Computed values

[r²SCAN with HSE06 band edges] ordered Mg0.125Zn0.875Se (space group F-43m), Au_Zn defect, ordered alloy, Wyckoff position 4b coordinated by 4 Se atoms at 2.47 Å on average, using elemental reservoirs (remark: not checked against measurements): formation energy with Fermi level in mid gap = 2.41 eV, most stable charge with Fermi level in mid gap = -1 e
[r²SCAN with HSE06 band edges] ordered Ga0.25Al0.75P (space group P-43m), Zn_Al defect, atomically ordered alloy, each species in equilibrium with its pure elemental phase (remark: not checked against measurements): formation energy with Fermi level in mid gap = 1.13 eV, most stable charge with Fermi level in mid gap = -1 e